When Ir(acac)(CO)2 on the Ir(211) surface with a preadsorbed B coverage of 2.2 nm⁻² (1.82 nm² cell, acac: acetylacetonate) is calculated with RPBE//rev-vdW-DF2 (remark: the same calculation in rev-vdW-DF2 missed its lab check on clean surfaces), the adsorption energy (negative values indicate binding) is -1.83 eV.
When atomic Cl adsorbed on Ru/Si-terminated CsCl-type RuSi(110) precovered with 12.3 O per nm² (cell cross-section 0.97 nm^2) is calculated with optB88-vdW//rev-vdW-DF2 (remark: the same calculation in rev-vdW-DF2 missed its lab check on clean surfaces; the surface itself rearranges; the layer rearranges into a higher form than its reference, and a lower one may exist; an adsorbed state may be short-lived; the layer has a lower arrangement that the search missed; the search may have missed a lower arrangement of the layer; may include a further rebuilding of the surface), the adsorption energy (negative values indicate binding) is -3.22 eV.
When amorphous Ta2O5 bearing 4.7 OH per nm², with adsorbed CH4 (0.79 intact molecules per nm²) is calculated with ωB97M-V//r2SCAN+rVV10 (remark: not checked against measurements; one small patch, and a learned potential made the glass; the surface is metastable, as it has a lower form), the E_ads (negative for stable adsorption) is -0.28 eV.
When Ru(acac)2(CO)2 adsorbed on Ru(10-15) precovered with 5.9 O per nm² (1.69 nm² cell, acac: acetylacetonate) is calculated with RPBE//rev-vdW-DF2 (remark: the same calculation in rev-vdW-DF2 missed its lab check on clean surfaces; the layer rearranges into a higher form than its reference, and a lower one may exist; the search may have missed a lower arrangement of the layer), the adsorption energy (negative values indicate binding) is 1.66 eV.
When H2O2 on the bare In2O3(111) surface, bixbyite structure (0.56 intact molecules per nm²) is calculated with HSE06-D3//r2SCAN+rVV10 (remark: at best metastable, as a reacted form is lower in r2SCAN+rVV10), the E_ads (negative for stable adsorption) is -1.13 eV.
We ran optB88-vdW//rev-vdW-DF2 on SiH2Cl2/N(CH3)2-covered tetragonal WSi2(112) (Si-terminated, 4.0 N(CH3)2/nm²) (cell cross-section 1.24 nm^2) (remark: the same calculation in rev-vdW-DF2 missed its lab check on clean surfaces) and found that its adsorption energy (negative values indicate binding) is -0.46 eV and its adsorption energy difference from the bare surface (positive if weaker) is 0.00 eV.
We ran rev-vdW-DF2//r2SCAN+rVV10 on SiBr4 adsorbed on bare monoclinic ZrO2(-111) (coverage 0.75 per nm², intact) (remark: not checked against measurements; at best metastable, as a reacted form is lower in r2SCAN+rVV10) and found that its E_ads (negative for stable adsorption) is -0.70 eV.
When (CH3)2NNH2 on F/Rh(111) at an F precoverage of 9.9 atoms/nm² (cell cross-section 1.01 nm^2) is calculated with r2SCAN+rVV10//rev-vdW-DF2 (remark: the same calculation in rev-vdW-DF2 missed its lab check on clean surfaces; the slab's lower magnetic state isn't used), the adsorption energy (negative values indicate binding) is -3.23 eV and the adsorption energy difference from the bare surface (positive if weaker) is -1.25 eV.
When W(NtBu)2(NMe2)2 adsorbed on bare In0.5Ga0.5As(110) (coverage 0.51 per nm², intact) is calculated with RPBE-D3//r2SCAN+rVV10 (remark: the same calculation in r2SCAN+rVV10 missed its lab check; the alloy is an ordered stand-in), the E_ads (negative for stable adsorption) is -1.15 eV.
When H2 adsorbate on NiAl(100), Al-terminated is calculated with r2SCAN+rVV10//rev-vdW-DF2 (remark: the same calculation in rev-vdW-DF2 missed its lab check), the adsorption energy (negative values indicate binding) is -0.03 eV.
When cyclic CH2CH2CH2CHCH adsorbed on Al-terminated Ni2Al3(10-11) is calculated with RPBE//rev-vdW-DF2 (remark: the same calculation in rev-vdW-DF2 missed its lab check), the adsorption energy (negative values indicate binding) is -0.78 eV and the formation energy relative to CH4(g) and H2(g) is 4.59 eV.
We ran r2SCAN+rVV10//rev-vdW-DF2 on H2 adsorbed on Mo(110) precovered with 1.8 CH2CHCHCH2 per nm² (1.12 nm² cell) (remark: the same calculation in rev-vdW-DF2 missed its lab check on clean surfaces; the layer has a lower arrangement that the search missed) and found that its adsorption energy (negative values indicate binding) is -0.63 eV.
We ran RPBE//rev-vdW-DF2 on HCN adsorbed on Al/Co-terminated CoAl(110) precovered with 14.3 Al per nm² (0.91 nm² cell) (remark: the same calculation in rev-vdW-DF2 missed its lab check on clean surfaces) and found that its adsorption energy (negative values indicate binding) is -0.99 eV and its adsorption energy difference from the bare surface (positive if weaker) is 0.48 eV.
When HNMe2 adsorbed on AlN(10-10), with one NH2 on each top Al and one H on each top N (1.08 intact molecules per nm²) is calculated with RPBE-D3//r2SCAN+rVV10 (remark: not checked against measurements), the E_ads (negative for stable adsorption) is -0.50 eV.
We ran r2SCAN+rVV10 on SiHMe3 adsorbed on θ-TaN(0001), with a full layer of NH in the places of the next N (1.12 intact molecules per nm²) (remark: not checked against measurements; an idealized termination) and found that its E_ads (negative for stable adsorption) is -0.45 eV.
We ran rev-vdW-DF2//r2SCAN+rVV10 on GaEt3 adsorbed on bare hexagonal La2O3(0001) (coverage 0.83 per nm², intact) (remark: not checked against measurements) and found that its E_ads (negative for stable adsorption) is -1.43 eV.